Computed values

When a neutral In antisite on the Sn site in SnIn3Cu4 in #25 (32-atom supercell) is calculated with r²SCAN+SOC, the density of states within about 0.4 eV of the Fermi energy is 0.299 states/eV per atom.

We ran vdW-DF2 on AuNb4SiC2 in #187 and found that its density of states within about 0.4 eV of the Fermi energy is 0.520 states/eV per atom.

We ran N12 on Sc5YSiSe3S2 in #8 and found that its density of states within about 0.4 eV of the Fermi energy is 0.471 states/eV per atom.

We ran mBEEF on AlB2-type TiB2 and found that its density of states within about 0.4 eV of the Fermi energy is 0.141 states/eV per atom.

We ran DFT-HSE06 on Ta substituting for Ti (site 3 of 3) in Ti5B6 in #65 (site fraction 1/20) (remark: doubtful: the average over energy may be far from the value at the Fermi level itself, and can even change the other way) and found that its density of states within about 0.4 eV of the Fermi energy is 0.288 states/eV per atom.

We ran DFT-HSE06 on a neutral vacant P site in SnBa4P in #123 (24-atom supercell) and found that its density of states within about 0.4 eV of the Fermi energy is 0.519 states/eV per atom.

When N substituting for C (next to 5 Nb and 1 Ti) in WNb2TiC2 in #6 (site fraction 1/8) is calculated with DFT-PBEsol, the density of states within about 0.4 eV of the Fermi energy is 0.481 states/eV per atom.

When SnNi2Ti2 in #136 is calculated with DFT-PBEsol, the density of states within about 0.4 eV of the Fermi energy is 0.611 states/eV per atom.

When In6AsSb5 in #2 is calculated with DFT-HSE06, the density of states within about 0.4 eV of the Fermi energy is 0.469 states/eV per atom.

When a neutral vacant Si site in Co4Zr3Ge2Si2 in #71 (33-atom supercell) is calculated with HISS, the density of states within about 0.4 eV of the Fermi energy is 0.372 states/eV per atom.

When a neutral vacant Co site (site 2 of 6) in Co12Mo2WNb in #44 (32-atom supercell) is calculated with r²SCAN+rVV10 (remark: doubtful), the density of states within about 0.4 eV of the Fermi energy is 0.688 states/eV per atom, the electron spin polarization in an energy window around E_F is -6.67 %, the net spin magnetic moment per cell is 11.46 μ_B and the max. atomic spin moment m_s is 1.238 μ_B.

We ran DFT-HSE06 on Ge substituting for Ga in Ga2InMg9 in #123 (site fraction 1/8) and found that its density of states within about 0.4 eV of the Fermi energy is 0.345 states/eV per atom.

We ran DFT-PBEsol on Zn4ScCa in #216 and found that its density of states within about 0.4 eV of the Fermi energy is 0.557 states/eV per atom.

When C substituting for N (site 1 of 2) in Hf5ScN6 in #12 (site fraction 1/18) is calculated with DFT-HSE06, the density of states within about 0.4 eV of the Fermi energy is 0.236 states/eV per atom.

We ran mBEEF on Sr substituting for Ba (next to 2 Pt and 1 S) in Ba8Pt3S in R-3m (3.12% Sr) and found that its density of states within about 0.4 eV of the Fermi energy is 0.713 states/eV per atom.

We ran DFT-PBEsol on Sc3HfPd4 in R-3m and found that its density of states within about 0.4 eV of the Fermi energy is 0.773 states/eV per atom.

When a neutral vacant O site (next to 1 Nb and 2 Ti) in Ti2NbHfO8 in #71 (36-atom supercell) is calculated with r²SCAN+rVV10, the density of states within about 0.4 eV of the Fermi energy is 0.318 states/eV per atom, the electron spin polarization in an energy window around E_F is 53.57 %, the net spin magnetic moment per cell is 2.973 μ_B and the max. atomic spin moment m_s is 0.320 μ_B.

We ran r²SCAN+D3(BJ) on Cl substituting for Se in a sheet of Pd2Te2SeS (site fraction 1/4) and found that its density of states within about 0.4 eV of the Fermi energy is 0.417 states/eV per atom.

When Cu2Ba3Si4 in #12 is calculated with DFT-HSE06, the density of states within about 0.4 eV of the Fermi energy is 0.424 states/eV per atom.

When the neutral Zr self-interstitial in Sn2TaZrSe8 in #10 (36-atom supercell) is calculated with HSE06+D3(BJ), the density of states within about 0.4 eV of the Fermi energy is 0.267 states/eV per atom.

We ran HSE06+D3(BJ) on Mo4TaS6Se4 in #8 and found that its density of states within about 0.4 eV of the Fermi energy is 0.174 states/eV per atom.

We ran mBEEF on HfZrRu2Co8 in P-4m2 and found that its density of states within about 0.4 eV of the Fermi energy is 0.919 states/eV per atom, its electron spin polarization in an energy window around E_F is -50.58 % and its max. atomic spin moment m_s is 1.718 μ_B.

When a neutral vacant Rh site in Rh3Ir3Ti2 in #187 (24-atom supercell) is calculated with r²SCAN+rVV10, the density of states within about 0.4 eV of the Fermi energy is 0.785 states/eV per atom.

When P substituting for O (next to 2 Ru) in Ru2Ca2O7 in #141 (site fraction 1/28) is calculated with DFT-HSE06 (remark: doubtful: the cell isn't fully relaxed), the density of states within about 0.4 eV of the Fermi energy is 0.312 states/eV per atom.

We ran DFT-HSE06 on Lu substituting for Y in CuY3Mg3Si2 in #189 (site fraction 1/9) and found that its density of states within about 0.4 eV of the Fermi energy is 0.258 states/eV per atom.

We ran DFT-PBEsol on Hg substituting for Zn (site 2 of 3) in Sr2Zn4In3Ge in C222 (1 in 12) and found that its density of states within about 0.4 eV of the Fermi energy is 0.357 states/eV per atom.

When a neutral vacant N site in Zr3MgN in #47 (30-atom supercell) is calculated with HSEsol, the density of states within about 0.4 eV of the Fermi energy is 0.507 states/eV per atom.

We ran TASK on a neutral vacant Zn site in Zn2Ag2Ca3P4 in #164 (33-atom supercell) and found that its density of states within about 0.4 eV of the Fermi energy is 0.229 states/eV per atom.

We ran r²SCAN+SOC on I substituting for Te in ScTeS in Cmcm (1 in 12) and found that its density of states within about 0.4 eV of the Fermi energy is 0.300 states/eV per atom.

We ran DFT (LDA) on a neutral vacant Pd site (site 3 of 4) in Pd9PtNb2 in #123 (24-atom supercell) and found that its density of states within about 0.4 eV of the Fermi energy is 0.560 states/eV per atom.

We ran vdW-DF3-opt1 on Pd substituting for Pt in In3Pt2 in #164 (site fraction 1/18) and found that its density of states within about 0.4 eV of the Fermi energy is 0.253 states/eV per atom.

When FeCr2 in #69 is calculated with SCAN+rVV10, the density of states within about 0.4 eV of the Fermi energy is 0.714 states/eV per atom, the electron spin polarization in an energy window around E_F is 13.27 % and the max. atomic spin moment m_s is 2.331 μ_B.